Crystal  Functional  Compression modulus [GPa]  experiment
zincochromite (Cr2O4Zn)  r²SCAN  198  bulk modulus = 183.1 GPa (spinel)
AlB2-type B2Hf  revPBE  242  bulk modulus = 222 GPa